Calculated properties

Ag3AsSe4 (Pmn21), (010) surface | the study of adsorption in HSE06+D4 (starting from r²SCAN+rVV10's structures) | ΔE_ads(CO) at the HSE06-D4 level: -0.31 eV